Calculated properties

When the (100) surface of Ga5As3Sb2 (I-4m2) (4.1 Å film) is calculated with HSE06, the theoretical bandgap energy is 1.5 eV. Experimentally, GaAs0.6Sb0.4 (alloy, F-43m) has a band gap of 0.95 eV (298 K, E0 transition; flash-evaporated films and bulk samples, optical measurement).